Calculations on Mn6FeNi7 [P4/mmm] (-1.5% biaxial strain in the (001) plane) with SevenNet-0 (machine-learned potential) (remark: doubtful: it relaxed to a cell whose proportions differ from the given one's by over 8%) yield an E_strained − E_unstrained of 1.086 meV per atom and an avg. in-plane stress (+ = tension) of -0.960 GPa.

With r²SCAN+rVV10, we obtain for a two-dimensional (2D) nanosheet of ordered MoS0.5Se1.5 (remark: doubtful) an ionisation energy of 5.5 eV.

Calculations on Lu2LaAlO6 (lutetium lanthanum aluminum oxide) [I4/m, No. 87] with r²SCAN+rVV10 yield an electron effective mass m* of 0.37 mₑ.

Calculations on ordered Sr0.5Ca0.5SnO3 [Fm-3m, No. 225] (at 7.5 GPa) with rigid-ion Morse (force field) yield an average volume per atom of 13 Å^3/atom.

With DFT-LDA, we obtain for Nb3VO8 (niobium vanadium oxide) [C222, No. 21] an electronic DOS in a window of about ±0.4 eV centered on the Fermi energy of 0.332 states/eV per atom and a largest single-site spin moment (m_max) of 0.045 Bohr magnetons.

With DFT (PBEsol), we obtain for ordered AlSe0.25S0.75 [Pm, No. 6] (remark: without LO-TO splitting) an ω_max(Γ) of 482 cm^-1.

Calculations on SbGa2AlN4 [P-42m, No. 111] with SevenNet-l3i5 (machine-learned potential) (remark: without LO-TO splitting) yield an ω_max(Γ) of 607 cm^-1.

Calculations on MgNi2In intermetallic [Fm-3m, No. 225] (on the lattice of MgAg2In) with DFT (PBE) yield an electronic DOS in a window of about ±0.2 eV centered on the Fermi energy of 0.823 states/eV per atom, a mean Fermi velocity ⟨v_F⟩ of 4.617 10⁵ m/s and a largest single-site spin moment (m_max) of 0.000 Bohr magnetons.